Simulation summary

PET-MAD-S 1.6 (machine-learned potential) gives cubic Y₄CaCdSe₈ [F4̄3m] a K0 of 52 GPa.

PET-MAD-S 1.6+D3(BJ) (machine-learned potential) predicts that InGaSe2 [P63mc] has a K0 of 30 GPa.